Simulation summary

| Formula | Space group | Theory | Result |
|---|---|---|---|
| HfGe2 | Cmcm | r2SCAN+rVV10 | density 10.18 g/cm³; energy above competing phases -35 meV/atom; cohesive energy 5.45 eV/atom; states at Fermi level 0.26 per eV per atom |
| V2MgTeO7 | P-1, #2 | DFT (r2SCAN) | density 4.34 g/cm³; energy above competing phases 9 meV/atom; cohesive energy 5.34 eV/atom |